Within HISS+SOC, MgCd₂Se₃ in #12 is found to have a calculated Eg of 1.19 eV. Within r2SCAN, Ti₂WCu₄Al (001) in #11 (11.3 Å film) is found to have a calculated Eg of 0.00 eV.